First-principles data

formula; system; theory; remark; energy of the initial state relative to the neutral dangling bond alone and HF in the gas [eV]; energy of the transition state relative to the neutral dangling bond alone and HF in the gas [eV]; energy of the final state relative to the neutral dangling bond alone and HF in the gas [eV]; reaction energy from separated reactants to separated products [eV]
threefold-coordinated C atom (Si_3≡C•) near the interface of SiO₂ on polar 4H-SiC faces; 0.8 Å into the 4H-SiC from interface 2, the C face, (000-1), of 4H-SiC against SiO2, total charge 0, reaction: C• + HF → C-F + H; HSE06; "one path at one site in one model; not checked against measurements"; 0.27; 3.13; 2.21; 2.13